Simulation summary

We ran PBEsol on vanadium replacing palladium at the pure edge (1/2)⟨110⟩ dislocation in cubic palladium (Pd) [Fm3̄m] (b = 1/2⟨110⟩, line direction ⟨112⟩, slip plane (111), defect spacing of 9.5 Å along the line) and found that its d_NN(V) at the dislocation core is 2.52 Å, its Löwdin atomic charge of V at the dislocation core is 0.43 e, its separation between the most favourable binding site and the centre of the dislocation core is 4.3 Å and its excess Voronoi cell volume at its preferred segregation site in the solute-free core is -2.2 %.